First-principles data

compound & symmetry & system & functional & result & experimental value \\
\hline
Co2ZnB & P-6m2 & (10-11) surface & r2SCAN meta-GGA & surface energy 1.95 J/m2 & - \\
Y2MnNi & I41md & - & r2SCAN meta-GGA & net moment 0.00 μB/atom & - \\
AlTiTaN4 & Imma & - & r2SCAN meta-GGA & volume 10.9 Å³/atom & - \\
γ-SnF2 & P41212 & - & r2SCAN+rVV10 & net moment 0.00 μB/atom & - \\
ScInSe3 & I4_1/amd & - & r2SCAN+rVV10 & density 4.99 g/cm³; energy above competing phases 37 meV/atom; cohesive energy 4.28 eV/atom & - \\
yttrium niobate & I4_1/amd & - & r2SCAN meta-GGA & energy of formation -3.34 eV/atom & - \\
nevskite (bismuth monoselenide) & P-3m1 & - & r2SCAN+D4 & density 7.88 g/cm³; energy above competing phases 5 meV/atom; states at Fermi level 0.06 per eV per atom & density 8.31 g/cm³ (nevskite, from X-ray cell) \\
2H-silver aluminate & - & - & r2SCAN meta-GGA & electronic permittivity by r2SCAN 5.31 & - \\
LiCu5V2O8 & P-42m & (001) surface & r2SCAN+U+rVV10 & surface energy 0.87 J/m2 & - \\
titanium triselenide & P2_1/m & - & r2SCAN+rVV10 & net moment 0.00 μB/atom & - \\
Sr3V4O12 & Im-3m & double counting: following, bands: pbesol, kelvin: 600 & PBEsol+DMFT at 600 K & magnetic ions' share of the states at the poorer edge of the gap by DMFT, taken as 0 if there is no gap or a wide band sets it 0.00 % & - \\
Sr3Co2O5Cl2 & Imm2 & - & r2SCAN+U+rVV10 & energy of formation -2.30 eV/atom & - \\
MgCdSi & Pm & - & r2SCAN meta-GGA & volume 21.1 Å³/atom & - \\
ScTiSi & I4/mmm & - & r2SCAN meta-GGA & density 3.66 g/cm³; energy above competing phases 22 meV/atom; cohesive energy 5.18 eV/atom; states at Fermi level 0.59 per eV per atom & - \\
Ti3VN4 & Pm-3m & (100) surface & DFT (PBEsol) & surface energy 1.46 J/m2 & - \\
CaV2S3 & R-3c & - & r2SCAN meta-GGA & shear modulus 52 GPa; Young's modulus 127 GPa & - \\